Simulation summary

monoclinic Rb<sub>2</sub>NaMnO<sub>4</sub> (P2<sub>1</sub>/m, No. 11), (10-1) facet, terminated by Rb over O, from the bulk band edges
functional: r2SCAN+U
ionization potential: 3.17 eV

tetragonal SrZnPF (P4/nmm, No. 129), (101) facet, terminated by Sr over ZnF, from the bulk band edges
functional: DFT-r2SCAN
ionization potential: 2.70 eV

Ba3BAsS7 (Pnma), (102) surface, ending in 2 S over Ba2S2, from the bulk band edges
functional: r2SCAN+rVV10
ionization potential: 5.06 eV

monoclinic C<sub>12</sub>H<sub>10</sub>O<sub>2</sub>PbS<sub>2</sub> (P2<sub>1</sub>/c, No. 14), (102) facet, terminated by a half-occupied layer of H over a half-occupied layer of H, a half-occupied layer of HC, a half-occupied layer of C, a half-occupied layer of CS, a half-occupied layer of C, a half-occupied layer of C, a half-occupied layer of O, a half-occupied layer of PbH<sub>2</sub>C<sub>2</sub>, a half-occupied layer of O, a half-occupied layer of C, a half-occupied layer of C, a half-occupied layer of CS, a half-occupied layer of C, a half-occupied layer of HC, a half-occupied layer of H, a half-occupied layer of H and H, from the bulk band edges
functional: DFT-HSE06
ionization potential: 5.29 eV

(110)-oriented HgBeTe2 surface (I-42d, No. 122), Te termination above HgBe, from the bulk band edges
functional: DFT-HSE06
ionization potential: 5.46 eV

rhombohedral Ba<sub>3</sub>ZnO<sub>4</sub> (R-3c, No. 167), (10-14) facet, terminated by Ba over O, from the bulk band edges
functional: DFT-r2SCAN
ionization potential: 2.51 eV

metavariscite-type InPO<sub>4</sub>·2H<sub>2</sub>O, (11-1) facet, terminated by a half-occupied layer of H over H (out of O<sub>2</sub>H), 2 O (out of O<sub>2</sub>H), a half-occupied layer of H and 3 O, from the bulk band edges
functional: DFT-HSE06
ionization potential: 8.83 eV

triclinic C<sub>16</sub>H<sub>14</sub>FeN<sub>6</sub>S<sub>4</sub> (P-1, No. 2), (10-1) facet, terminated by S over S (out of CS), C (out of CS), H, C and H<sub>3</sub>N, from the bulk band edges
functional: DFT-HSE06
ionization potential: 6.43 eV

rhombohedral C<sub>8</sub>H<sub>2</sub>Mn<sub>2</sub>O<sub>6</sub> (R-3, No. 148), (11-20) facet, terminated by Mn over O, from the bulk band edges
functional: DFT-HSE06
ionization potential: 5.62 eV

cubic ZnTa<sub>2</sub>N<sub>4</sub> (Fd-3m, No. 227), (110) facet, terminated by a half-occupied layer of N over a half-occupied layer of Ta, a half-occupied layer of N and ZnTaN<sub>2</sub>, from the bulk band edges
functional: DFT-HSE06
ionization potential: 5.89 eV

rhombohedral Sr<sub>6</sub>Ni<sub>5</sub>O<sub>15</sub> (R32, No. 155), (10-11) facet, terminated by SrO over Ni, from the bulk band edges
functional: r2SCAN+U
ionization potential: 4.38 eV

Cu2B2SeS3 (C2), (11-1) surface, ending in S over Cu, from the bulk band edges
functional: DFT-r2SCAN
ionization potential: 5.19 eV

merwinite (tricalcium magnesium disilicate), (101) facet, terminated by Ca over Ca<sub>2</sub>O<sub>2</sub>, from the bulk band edges
functional: DFT-HSE06
ionization potential: 5.98 eV

Cd3Zn2TeSe4 (Imm2), (100) surface, ending in Cd3Zn2TeSe4 over Cd3Zn2TeSe4, from the bulk band edges
functional: r2SCAN+rVV10
ionization potential: 5.42 eV

monoclinic Bi<sub>7</sub>O<sub>5</sub>F<sub>11</sub> (C2, No. 5), (100) facet, terminated by F over BiF, from the bulk band edges
functional: DFT-r2SCAN
ionization potential: 7.12 eV

AgGaTeS (Cc), (221) surface, ending in AgGa2Te2S over S, from the bulk band edges
functional: r2SCAN+rVV10
ionization potential: 5.54 eV

MnSiO3 (P21/c), (100) surface, ending in half a plane of Mn over 2 O, O and Si, from the bulk band edges
functional: DFT-HSE06
ionization potential: 4.71 eV

monoclinic SnSi<sub>2</sub>O<sub>6</sub> (C2/c, No. 15), (11-1) facet, terminated by O over Si, from the bulk band edges
functional: DFT-r2SCAN
ionization potential: 8.84 eV

orthorhombic MgTa<sub>2</sub>S<sub>4</sub> (Imm2, No. 44), (010) facet, terminated by Mg over 2 S, from the bulk band edges
functional: DFT-r2SCAN
ionization potential: 3.84 eV

Sr3CoNb2O9 (C2/m), (201) surface, ending in Sr2O2 (out of Sr3O3) over CoNb2O6, from the bulk band edges
functional: r2SCAN+U
ionization potential: 3.36 eV

γ-lithium orthothiophosphate, (010) facet, terminated by Li<sub>2</sub>S<sub>2</sub> over PS, from the bulk band edges
functional: DFT-r2SCAN
ionization potential: 6.29 eV

monoclinic K<sub>3</sub>GaTe<sub>3</sub> (P2<sub>1</sub>/c, No. 14), (010) facet, terminated by KTe over KTe and K, from the bulk band edges
functional: DFT-HSE06
ionization potential: 4.81 eV

ilmenite-type nickel(II) titanate, (01-12) facet, terminated by O over O and NiTi, from the bulk band edges
functional: DFT-HSE06
ionization potential: 7.26 eV

6H-perovskite Ba<sub>3</sub>CaSb<sub>2</sub>O<sub>9</sub>, (010) facet, terminated by Ba<sub>2</sub>O<sub>2</sub> (out of Ba<sub>2</sub>Sb<sub>2</sub>O<sub>2</sub>) over 2 O, 2 Sb (out of Ba<sub>2</sub>Sb<sub>2</sub>O<sub>2</sub>) and 4 O, from the bulk band edges
functional: DFT-r2SCAN
ionization potential: 4.88 eV

orthorhombic KClO<sub>3</sub> (chlorate of potash) (Pnma, No. 62), (011) facet, terminated by O over O and Cl, from the bulk band edges
functional: DFT-HSE06
ionization potential: 7.63 eV

tilasite (CaMg(AsO<sub>4</sub>)F), (11-1) facet, terminated by F over Mg, from the bulk band edges
functional: DFT-r2SCAN
ionization potential: 7.34 eV

triclinic C<sub>9</sub>H<sub>7</sub>BrCuN<sub>3</sub>O<sub>2</sub> (P-1, No. 2), (111) facet, terminated by CNH<sub>2</sub>Br over CuC<sub>4</sub>N<sub>2</sub>H, from the bulk band edges
functional: DFT-HSE06
ionization potential: 5.39 eV

rhombohedral CdAl<sub>4</sub>Sb<sub>4</sub>S (R3m, No. 160), (01-120) facet, terminated by Al<sub>4</sub>Sb<sub>4</sub> over CdS, from the bulk band edges
functional: r2SCAN+rVV10
ionization potential: 4.93 eV

trigonal SrZnPdF<sub>6</sub> (P312, No. 149), (11-20) facet, terminated by F over F and F, from the bulk band edges
functional: DFT-r2SCAN
ionization potential: 7.39 eV

hexagonal La<sub>3</sub>NiInS<sub>7</sub> (P6<sub>3</sub>, No. 173), (10-10) facet, terminated by S over S and La, from the bulk band edges
functional: DFT-r2SCAN
ionization potential: 5.73 eV

SrZrO3 (Cmcm), (010) surface, ending in Sr2O2 over O, from the bulk band edges
functional: DFT-r2SCAN
ionization potential: 4.41 eV

Sr2PbO4-type manganese orthogermanate, (101) facet, terminated by O over O, from the bulk band edges
functional: r2SCAN+U
ionization potential: 4.71 eV